According to RPBE, trigonal TiSiC2 (space group P3m1) (biaxially strained by +1.5% in the (0001) plane, cell otherwise fixed) has a calculated smallest valence-to-conduction band gap at the same k-point of 1.105 eV.
According to HSE03, rhombohedral B4NP3 (space group R3m) has a calculated E_gap of 1.51 eV.
At the PET-OMat-S (machine-learned potential) level, orthorhombic LaMnCo (space group Imma) (remark: without LO-TO splitting) shows a top zone-centre optical mode of 188 cm^-1.
At the vdW-DF-C09 level, cubic palladium monosilicide (PdSi) (space group P213) shows a DOS within ~0.2 eV of EF of 0.299 states/eV per atom.
According to GGA-PBEsol, hexagonal MnMoN2 (space group P-6m2) (at 3 GPa) has a length of lattice vector a of 2.808 Å, a lattice constant c of 10.48 Å, a density of 8.308 g/cc, a mean distance to the closest neighbouring atom of 2.062 Å, a minimum distance from N to its nearest neighbors of 2.032 Å and a largest N–ligand distance in the first coordination shell of 2.129 Å.
According to GGA-PBE, tetragonal Lu2Hf2Ni3As8 (space group P-4m2) has a formation enthalpy of -0.76 eV atom⁻¹.
According to r²SCAN, Fe2SnSi (space group P-6m2) has a DOS within ~0.4 eV of EF of 0.575 states/eV per atom, a spin polarization near the Fermi level of -18.99 % and a largest single-site spin moment (m_max) of 2.026 μB.
According to GGA-PBEsol, NaCl-type ZrSe has a density of 7.112 g/cc, a mean distance to the closest neighbouring atom of 2.708 Å, a length of lattice vector a of 5.417 Å and a mean Zr-site bond distance (CN = 6) of 2.708 Å.